CHOH* on F-precovered Ir(211), 12.8 F nm⁻², simulation cell of 1.09 nm² in the surface plane; rev-vdW-DF2 (remark: this method missed its lab check on clean surfaces); formation energy relative to CH4(g), H2O(g) and H2(g) 0.33 eV; change in adsorption energy relative to the clean surface (positive = weaker binding) -0.13 eV
interstitial Cl in amorphous InGaZnO4, at a site where it rests at charge -1 as a chloride ion, with Cl bonded to Zn at 2.42 Å, Zn at 2.45 Å, Fermi level at the conduction band minimum, against ½Cl2; HSE06 (relaxed in HSE06) (remark: a learned potential made the glass; not checked against measurements; one site in one model; includes a lasting rearrangement of the glass); formation energy in charge state -1 -0.89 eV
CH3CH2O* on CH2CHCH2-precovered Ru(0001), 2.9 CH2CHCH2 nm⁻², simulation cell of 1.02 nm² in the surface plane; rev-vdW-DF2 (remark: this method missed its lab check on clean surfaces); formation energy relative to CH4(g), H2O(g) and H2(g) 0.89 eV; change in adsorption energy relative to the clean surface (positive = weaker binding) 0.19 eV
H interstitial near the interfaces of a HfO2/SiO2/Si(001) gate stack, 2.8 Å into the amorphous SiO2 from interface 3, the second interface of SiO2 with HfO2, bonded to 1 O at charge +1, bonded to 1 Si at charge -1, Fermi level at the VBM of Si, against H2 molecules; DFT (r2SCAN) (remark: one site in one model; its depth differs with its charge; not checked against measurements); defect formation energy in charge state -1 1.23 eV
SiH3SiH2 adsorbed on the Si-terminated (10-12) face of TaSi2 after preadsorption of 3.9 N(CH3)2 species per nm², simulation cell of 1.53 nm² in the surface plane; r2SCAN+rVV10//rev-vdW-DF2 (remark: the same calculation in rev-vdW-DF2 missed its lab check on clean surfaces; the surface itself rearranges; an adsorbed state may be short-lived); E_f (vs. SiH4(g), H2(g)) -1.02 eV; change in adsorption energy relative to the clean surface (positive = weaker binding) 0.55 eV
N on O's site near the interface of amorphous HfO2 on amorphous InGa3Zn2O8, 1.1 Å into the amorphous HfO2 from interface 1, at a site bonded to 3 Hf, Fermi level at the VBM of amorphous InGa3Zn2O8, against N2 molecules and O2 molecules; DFT (r2SCAN) (remark: one site in one model; not checked against measurements); defect formation energy in charge state 0 5.30 eV; defect formation energy in charge state -1 6.58 eV
a Ge vacancy near the interface of SiO2 on Si0.75Ge0.25(110) strained to Si, 4.6 Å into the Si0.75Ge0.25 from interface 2, at a site bonded to 4 Si, Fermi level at the VBM of Si0.75Ge0.25, against Ge; DFT (r2SCAN) (remark: one site in one model; a nearby site is lower; a lower state of another sort isn't counted; not checked against measurements); defect formation energy in charge state 0 3.58 eV
vacant Si site near the boundary between Si2N2O and a Si(001) substrate, 5.0 Å inside the Si as measured from interface 2, site with 4 bonds to Si, EF = 0 (VBM of Si), relative to elemental Si; hybrid DFT (HSE06) (remark: one site in one model; a nearby site is lower; a lower state of another sort isn't counted; the carrier is trapped on other atoms nearby; not checked against measurements); defect formation energy in charge state -2 5.56 eV
atomic H adsorbate on Al-terminated RuAl(100) with a preadsorbed H density of 14.9 per nm², simulation cell of 1.07 nm² in the surface plane; r2SCAN+rVV10//rev-vdW-DF2 (remark: the same calculation in rev-vdW-DF2 missed its lab check on clean surfaces); formation energy E_f with respect to gaseous H2 -0.49 eV; change in adsorption energy relative to the clean surface (positive = weaker binding) -0.39 eV
adsorbed SiH3SiH2SiH2 on Sc–Si-terminated ScSi(010) (lattice constants ordered c < a < b); RPBE//rev-vdW-DF2 (remark: the same calculation in rev-vdW-DF2 missed its lab check; an adsorbate has partly split); E_f (vs. SiH4(g), H2(g)) -0.78 eV
SiH2CH3 adsorbed on Ni-terminated δ-Ni2Si(100) (axes b < a < c) precovered with 22.9 Ni per nm², simulation cell of 1.05 nm² in the surface plane; RPBE//rev-vdW-DF2 (remark: the same calculation in rev-vdW-DF2 missed its lab check on clean surfaces); formation energy relative to CH4(g), SiH4(g) and H2(g) -1.34 eV; change in adsorption energy relative to the clean surface (positive = weaker binding) -0.40 eV
Hf(NH)Br4 adsorbed on HfN(100) exposing both Hf and N atoms; RPBE//rev-vdW-DF2 (remark: the same calculation in rev-vdW-DF2 missed its lab check); formation energy ΔEf with respect to solid hafnium and gaseous HBr, NH3 and H2 -9.12 eV
interstitial O near the interface of SiO2 with the ±c faces of 4H-SiC, 5.0 Å into the amorphous SiO2 from interface 2, the C face, (000-1), of 4H-SiC against SiO2, bonded to 2 Si at charge 0, bonded to 2 Si at charge -2, Fermi level at the VBM of 4H-SiC, against O2 molecules; hybrid DFT (HSE06) (remark: one site in one model; includes a wider rearrangement of the stack; the defect moves or rebonds away from this site; not converged with the cell's size; its depth differs with its charge; not checked against measurements); defect formation energy in charge state -2 5.63 eV
SiH2I on Si-terminated Mo3Si(110) with 8.9 preadsorbed Si atoms per nm², simulation cell of 1.35 nm² in the surface plane; optB88-vdW//rev-vdW-DF2 (remark: the same calculation in rev-vdW-DF2 missed its lab check on clean surfaces); formation energy relative to SiH4(g), HI(g) and H2(g) -1.64 eV
interstitial O near the interface of GeO2 on Ge(001), 5.2 Å into the amorphous GeO2 from interface 1, bonded to 1 Ge + 1 O at charge 0, bonded to 2 Ge at charge -2, Fermi level at the VBM of Ge, against O2 molecules; DFT (r2SCAN) (remark: one site in one model; not checked against measurements); defect formation energy in charge state 0 0.87 eV
SiH3 on PtSi(011) (axes b < a < c), Si termination, precovered with 5.1 F per nm², simulation cell of 1.58 nm² in the surface plane; r2SCAN+rVV10//rev-vdW-DF2 (remark: the same calculation in rev-vdW-DF2 missed its lab check on clean surfaces); E_f (vs. SiH4(g), H2(g)) -0.46 eV; change in adsorption energy relative to the clean surface (positive = weaker binding) 0.59 eV